DFT results

compound & symmetry & case & method & remark & result \\
\hline
Ta$_2$Al & No. 69 & on the lattice of Mo2Al & r2SCAN meta-GGA & - & average DOS within approximately ±0.2 eV of the Fermi level 0.711 states/eV per atom; mean magnitude of the group velocity on the Fermi surface 4.786 10⁵ m/s; orientationally averaged unscreened plasma frequency 5.937 eV; direction-averaged ρλ 8.344 10⁻¹⁶ Ω m² \\
K$_2$CdF$_6$ & No. 225 & on the lattice of Rb2CdF6 & DFT-LDA & doubtful: a missing or small moment may come from starting with too little spin, or none & average DOS within approximately ±0.2 eV of the Fermi level 0.852 states/eV per atom \\
HfTaRh$_6$ & No. 123 & - & HISS+SOC & - & average DOS within approximately ±0.2 eV of the Fermi level 0.357 states/eV per atom \\
Ba$_2$Pd$_3$ & No. 71 & on the lattice of Sr2Pd3 & PBEsol+SOC & - & average DOS within approximately ±0.2 eV of the Fermi level 0.291 states/eV per atom \\
TaPd2 & Immm & - & DFT (PBEsol) & doubtful: the average over energy may be far from the value at the Fermi level itself, and can even change the other way & average DOS within approximately ±0.2 eV of the Fermi level 0.584 states/eV per atom \\
SrLa$_2$AlN & No. 123 & - & HSE06 hybrid DFT & - & average DOS within approximately ±0.2 eV of the Fermi level 0.398 states/eV per atom; Voigt–Reuss–Hill shear modulus 42.67 GPa; Hill-averaged Young's modulus 103.8 GPa; elastic modulus C$_{11}$ 119.6 GPa; elastic modulus C$_{12}$ 46.32 GPa; elastic modulus C$_{13}$ 28.44 GPa \\
NiTa & No. 129 & - & r2SCAN meta-GGA & - & average DOS within approximately ±0.2 eV of the Fermi level 0.494 states/eV per atom; mean magnitude of the group velocity on the Fermi surface 4.464 10⁵ m/s \\
PtAu$_4$ & No. 87 & - & r2SCAN meta-GGA & - & average DOS within approximately ±0.2 eV of the Fermi level 0.309 states/eV per atom \\
ZnSbTe & No. 31 & - & DFT (PBEsol) & - & average DOS within approximately ±0.2 eV of the Fermi level 0.387 states/eV per atom; Voigt–Reuss–Hill shear modulus 16.31 GPa; Hill-averaged Young's modulus 44.33 GPa; orientationally averaged unscreened plasma frequency 4.407 eV; direction-averaged ρλ 18.52 10⁻¹⁶ Ω m²; polycrystalline Poisson's ratio ν (Hill average) 0.359 \\
Sb$_4$AlN$_5$ & No. 160 & on the lattice of In4AlN5 & SCAN+rVV10 & - & average DOS within approximately ±0.2 eV of the Fermi level 0.317 states/eV per atom \\
Fr2WOCl5 & I4mm & +3% biaxial strain in the (001) plane, other dimensions held & DFT (PBEsol) & doubtful: the average over energy may be far from the value at the Fermi level itself, and can even change the other way & average DOS within approximately ±0.2 eV of the Fermi level 0.524 states/eV per atom \\
Sc$_2$HfInC & No. 123 & - & LDA+SOC & - & average DOS within approximately ±0.2 eV of the Fermi level 0.425 states/eV per atom \\
PtPd$_3$ & No. 139 & - & MS0 & - & average DOS within approximately ±0.2 eV of the Fermi level 1.795 states/eV per atom; mean magnitude of the group velocity on the Fermi surface 2.880 10⁵ m/s; energy per atom referenced to the Pm-3m structure 9.74 meV atom⁻¹ \\
RuCuAl$_4$ & No. 166 & - & DFT (PBEsol) & - & average DOS within approximately ±0.2 eV of the Fermi level 0.377 states/eV per atom; Voigt–Reuss–Hill shear modulus 47.23 GPa; Hill-averaged Young's modulus 124.1 GPa; elastic modulus C$_{11}$ 175.8 GPa; elastic modulus C$_{12}$ 79.27 GPa; elastic modulus C$_{13}$ 72.00 GPa \\
Ti$_4$Al$_3$ & No. 191 & +3% shear strain between [1-100] and [0001] & r2SCAN meta-GGA & - & average DOS within approximately ±0.2 eV of the Fermi level 0.539 states/eV per atom; strain energy 4.403 meV atom⁻¹; shearing stress 2.894 GPa \\
LaRhSi & P4/nmm & on the lattice of CaRhSi & optPBE-vdW & - & average DOS within approximately ±0.2 eV of the Fermi level 0.804 states/eV per atom \\